Computed values

bare TiN(100) surface, reaction Ru(chd)(CO)3 → C9H7O3Ru* + H* (by C-H scission, on the surface's metal atoms; Ru(chd)(CO)3 = tricarbonyl(1,3-cyclohexadiene)ruthenium) at a full inhibitor layer of butanethiol (bound by BuSH → C4H9S* + ½ H2; 5.6 per nm²), less one molecule per cell,, slab cell with a surface area of 1.78 nm²; rev-vdW-DF2//r²SCAN+rVV10 (remark: not checked against measurements; from a constrained structure, not a true saddle; the reference layer relaxed to a lower form); ΔE‡ relative to the separated reactants: 2.88 eV; E_a from the adsorbed state: 3.31 eV; change in transition-state energy on inhibition, inhibited minus uninhibited, most favourable site on each surface: 2.73 eV
Cu (111), bare, reaction C2H3O2* + H2O → AcOH + OH* at a full inhibitor layer of acetic acid (bound by AcOH → C2H3O2* + ½ H2; 6.7 per nm²), slab cell with a surface area of 1.48 nm²; r²SCAN+rVV10 (remark: this method missed its lab check on layers' densities and losses); ΔE‡ relative to the separated reactants: -0.05 eV; reaction energy from the separated reactants to the adsorbed products: -0.43 eV; overall reaction energy, separated reactants to separated products: 0.68 eV; E_des of the gaseous product: 1.11 eV
a-SiO₂ (4.1 OH/nm²), reaction O-[C3H9Si]* + Ru(EtCp)2 → O-Ru(EtCp)* + [C3H9Si]EtCp (Ru(EtCp)2 = bis(ethylcyclopentadienyl)ruthenium) at a full inhibitor layer of hexamethyldisilazane (bound by SiMe3(NHSiMe3) + H* → SiC3H9* + SiC3H11N; 2.8 per nm²), slab cell with a surface area of 1.45 nm²; HSE06-D3(BJ)//r²SCAN+rVV10 (remark: not checked against measurements; from a constrained structure, not a true saddle; one patch of a glass that a learned potential made; the slab has a lower form); ΔE‡ relative to the separated reactants: 3.78 eV; E_a from the adsorbed state: 4.39 eV
bare C54 TiSi₂(001) surface, reaction HfCl4 → HfCl3* + Cl* at a full inhibitor layer of butanethiol (bound by BuSH → C4H9S* + H*; 5.1 per nm²), slab cell with a surface area of 1.57 nm²; r²SCAN+rVV10 (remark: not checked against measurements; an unconfirmed saddle; the inhibitors move aside, over an unknown barrier; the slab has a lower form); ΔE‡ relative to the separated reactants: 1.80 eV; E_a from the adsorbed state: 2.19 eV; change in transition-state energy on inhibition, inhibited minus uninhibited, most favourable site on each surface: 5.19 eV
amorphous Si₂N₂O network, reaction Si-O + HCl → Si-Cl + H-O of one molecule with one Si-O bond, lowest of all such bonds tested; r²SCAN+rVV10 (remark: barely checked against measurements; a learned potential made the glass; probably about 0.2 eV too low, to judge by coupled cluster on molecules; the molecule may have easier ways to react; the attacked bond doesn't fully break); E_TS (vs. free gas + empty glass): 0.33 eV
organosilicate glass (SiCOH) with CH3/Si = 1 (Si₂₂C₂₂O₃₃H₆₆ model), reaction Si-O + HBr → Si-Br + H-O of one molecule with one Si-O bond, at one 1.64 Å bond picked for a low transition state, with the attacked Si bonded to O at 1.61, O at 1.64, O at 1.64 and C at 1.84 Å, and the leaving O to 2 Si at an angle of 127° to the bond; PBE0-D3(BJ) on r²SCAN+rVV10 geometries (remark: barely checked against measurements; the glass is a bond-switching model; probably about 0.2 eV too low, to judge by coupled cluster on molecules); E_TS (vs. free gas + empty glass): 0.86 eV; transition-state energy above the molecule's lowest state beside the bond: 1.37 eV
Ru (0001), bare, reaction HfCp2Cl2 → C10H9Cl2Hf* + H* (by C-H scission; HfCp2Cl2 = dichlorobis(cyclopentadienyl)hafnium) at a full inhibitor layer of (dimethylamino)trimethylsilane (bound by SiMe3(NMe2) → SiC5H14N* + ½ H2; 1.9 per nm²), slab cell with a surface area of 1.57 nm²; optB88-vdW//r²SCAN+rVV10 (remark: not checked against measurements; an unconfirmed saddle; the inhibitors move aside, over an unknown barrier); ΔE‡ relative to the separated reactants: -0.23 eV; E_a from the adsorbed state: 0.47 eV; change in transition-state energy on inhibition, inhibited minus uninhibited, most favourable site on each surface: 1.14 eV
a-TiO₂ (4.1 OH/nm²), reaction [C6H5N]H* + Hf(NMe2)4 → [C6H5N]Hf(NMe2)3* + HNMe2 (Hf(NMe2)4 = tetrakis(dimethylamido)hafnium) at a full inhibitor layer of aniline (bound by aniline + OH* → C6H6N* + H2O; 2.7 per nm²), slab cell with a surface area of 1.46 nm²; rev-vdW-DF2//r²SCAN+rVV10 (remark: not checked against measurements; one patch of a glass that a learned potential made); ΔE‡ relative to the separated reactants: -0.28 eV; E_a from the adsorbed state: 1.64 eV; reaction energy from the separated reactants to the adsorbed products: -1.25 eV; overall reaction energy, separated reactants to separated products: -0.67 eV